Calculated properties

r²SCAN+rVV10 predicts that a neutral missing Bi atom (V$_{Bi}$) in orthorhombic BiLiCs$_2$ (space group Cmcm) (32-site supercell) (remark: doubtful) has a net μ$_{spin}$ per cell of 1 μB. BEEF-vdW gives a neutral Mn vacancy in ZrMnGa5 (space group P4/mmm) (28-atom cell) a DOS within ~0.4 eV of E$_F$ of 0.471 states/eV per atom, a spin polarisation near the Fermi level of -13.43 %, a net μ$_{spin}$ per cell of 5.35 μB and a maximum local spin moment of 2.049 μB. HSE predicts that a neutral Au-on-In antisite (site 5 of 6) in AgIn6Au5Sn3 (space group P1) (30-atom cell) has a DOS within ~0.4 eV of E$_F$ of 0.305 states/eV per atom. GGA-PBEsol gives tetragonal NiTiMg (space group P4/nmm) a DOS within ~0.4 eV of E$_F$ of 0.786 states/eV per atom. r²SCAN-L predicts that tetragonal Zn$_3$Ni$_2$Nb (space group P4/mmm) has a DOS within ~0.2 eV of E$_F$ of 0.511 states/eV per atom. HSE gives Cu substituting for Co (site 4 of 7) in Co7Pd2Ni (space group P3m1) (14.3% Cu) a DOS within ~0.4 eV of E$_F$ of 0.372 states/eV per atom, a spin polarisation near the Fermi level of -39.00 %, a net μ$_{spin}$ per cell of 12.94 μB and a maximum local spin moment of 2.172 μB. vdW-DF2 predicts that orthorhombic CdPb$_4$S$_5$ (100) (space group Immm) (thickness t = 8.2 Å) (remark: doubtful: the cells may differ in a second way, such as a distortion that only some of them made, so their differences needn't come from the stated change) has a computed bandgap energy of 1.2 eV. r²SCAN predicts that monoclinic Al$_2$InP$_3$ (010) (space group Cc) (thickness t = 5.9 Å) has an ionisation energy of 5.6 eV. GGA-PBEsol predicts that tetragonal PtCo$_2$W (100) (space group I$\bar{4}$m2) (thickness t = 9.1 Å) has a computed bandgap energy of 0.0 eV. HSE gives tetragonal In$_2$Mg$_4$N (110) (space group I4$_1$/amd) (thickness t = 6.2 Å) a computed bandgap energy of 0.0 eV. HSE predicts that monoclinic Ga$_2$Co (space group P2$_1$/m) has a DOS within ~0.4 eV of E$_F$ of 0.224 states/eV per atom. GGA-PBEsol gives Ga on the B site (Ga$_{B}$) in tetragonal Ta$_3$B$_2$ (space group P4/mbm) (25% Ga substitution) (remark: doubtful: the average over energy may be far from the value at the Fermi level itself, and can even change the other way) a DOS within ~0.4 eV of E$_F$ of 0.327 states/eV per atom. HSE predicts that a neutral missing Pt atom (V$_{Pt}$) (site 2 of 3) in tetragonal Al$_3$GaPt$_4$Sr$_2$ (space group P$\bar{4}$m2) (30-site supercell) has a DOS within ~0.4 eV of E$_F$ of 0.363 states/eV per atom. r²SCAN+SOC gives a neutral Sc interstitial in Sc4Sb3Se (space group Cmmm) (32-atom cell) a DOS within ~0.4 eV of E$_F$ of 0.405 states/eV per atom. HSE predicts that neutral Cu on the Ca site (Cu$_{Ca}$) (next to 6 Au and 2 Cu) in monoclinic CuAu$_5$Ca$_6$ (space group C2/m) (36-site supercell) has a DOS within ~0.4 eV of E$_F$ of 0.509 states/eV per atom. r²SCAN predicts that In on the vanadium site (In$_{V}$) in monoclinic VBa$_2$S$_4$ (space group P2$_1$/m) (1 out of 4) has an a of 6.879 Å, a b of 6.799 Å, a c of 8.960 Å, an average bond length at the dopant site (4 nearest neighbors) of 2.441 Å and a lattice volume change on a per-atom basis of 1.810 %. GGA-PBEsol gives Sc4Ir2CoNi (space group C2/m) a V/N of 16 Å3/atom. rev-vdW-DF2 gives Y on the Sr site (Y$_{Sr}$) (9-fold site) in tetragonal Nb$_3$Sr$_4$O$_{10}$ (space group I4/mmm) (1 out of 8) (remark: doubtful: it includes the strain energy of another functional's geometry) a substitution energy of 0.9 eV. rVV10 predicts that a sheet of Hf3ZrTiSe10 (space group Cm) (1 layer) has a formation energy from the elements of -1.1 eV/atom. PET-OMAD-S (machine-learned potential) gives a neutral Mg vacancy in Mg2YPd4Sn (space group R-3m) (32-atom cell, from the pure elements) an E$_f$ of 1.8 eV. HSE03 predicts that a (010) slab of Al$_2$Ru$_3$Ti (parent-cubic {110} orientation, thickness of about 13 Å, with replacement of the outermost aluminum by gallium) has a computed bandgap energy of 0.0 eV. r²SCAN predicts that a neutral missing Pd atom (V$_{Pd}$) (site 2 of 3) in monoclinic Ga$_6$CuPd$_5$ (space group C2/m) (36-atom supercell, referenced to the pure elements) has an E$_f$ of 0.9 eV. PBEsol+DMFT predicts that Mn on the Co site (Mn$_{Co}$) in cubic Pt$_7$Co (space group Fm$\bar{3}$m) (1 out of 4) has a max. long-lived d moment (PM state) of 4.144 μB and a largest instantaneous d-shell magnetic moment of 4.221 μB. PET-OMAD-S (machine-learned potential) gives tetragonal Ga$_2$PdIrLa (100) (space group P4/nmm) (thickness t = 8.5 Å) a γ$_{surf}$ of 1.1 J/m^2.